zinc germanate (Zn₂GeO₄) [I4₁/amd], Ga incorporated on the Ge sublattice (GaGe), 1 in every 4 substituted by r2SCAN meta-GGA => lattice constant a 5.897 Å, lattice constant c 8.394 Å, mean distance from the doped site to its 4 nearest neighbours 1.875 Å, change in volume per atom 0.441 %
Ba₂RhAgN [P4/mmm] by LAK => volume 26.9 Å³ per atom
Ag₂CrGaF₈ [Cmmm], (0 1 0) slab, 3.8 Å thick layer by DFT-LDA => magnetic moment 0.25 μB per atom
Nb₃S₅ [P1], neutral S vacancy (VS) (site 5 of 10), calculated in a cell of 32 atoms by DFT (PBEsol) => theoretical gap between filled and empty levels 0.084 eV
Pt8In [I4/mmm], (100) surface, 12.6 Å film by r2SCAN meta-GGA => surface energy 2.12 J/m²
MgAg5Ga6 [C2/m] by HSE06 hybrid DFT => density of states within about 0.4 eV of the Fermi level 0.278 states/eV per atom
Fe2PdNi6, (001) film, about 7 Å thick (on the ordered crystal's own axes), with Pt for the outermost Ni by r2SCAN meta-GGA => density of states within about 0.2 eV of the Fermi level 0.956 states/eV per atom, spin polarisation near the Fermi level -64.85 %, largest spin moment on one atom 3.208 μB
O6OsRa2Y [I4/mmm], neutral yttrium antisite on the radium site, 40-atom supercell, referenced to the pure elements by DFT (PBEsol) (remark: not the ground state; doubtful: the cell isn't fully relaxed) => formation energy 0.52 eV